DFT results

Zn2SiO4-V (Imma) by r2SCAN shifted to the HSE06 gap → long-wavelength refractive index 1.83, ε_inf 3.33, refractive index at a wavelength of 589 nm 1.85, long-wavelength refractive-index anisotropy 0.017, Δn at 589 nm 0.019, V-number 56; vs measured: refractive index 1.75 (beta (modified spinel), at 589 nm, least principal value); Zn2SiO4 (rhombohedral, R-3): size of the birefringence 0.02
K2PdC2 (P-3m1) by r2SCAN shifted to the HSE06 gap → long-wavelength refractive index 2.20, ε_inf 4.84, refractive index at a wavelength of 589 nm 2.62, long-wavelength refractive-index anisotropy 0.749, Δn at 589 nm 1.394, absorption threshold for vertical transitions at α = 1 μm⁻¹ 2.30 eV
CsNa2VSe4 (I-42m) by r2SCAN+rVV10 shifted to the HSE06 gap → long-wavelength refractive index 2.29, ε_inf 5.25, refractive index at a wavelength of 589 nm 2.81, long-wavelength refractive-index anisotropy 0.000, Δn at 589 nm 0.089, absorption threshold for vertical transitions at α = 1 μm⁻¹ 1.98 eV
BFeMg2O5 ludwigite by r2SCAN+U shifted to the HSE06 gap → long-wavelength refractive index 1.84, ε_inf 3.37, refractive index at a wavelength of 589 nm 1.88, long-wavelength refractive-index anisotropy 0.059, Δn at 589 nm 0.071, V-number 26; vs measured: refractive index 1.865 (ludwigite, at 589 nm, middle principal value)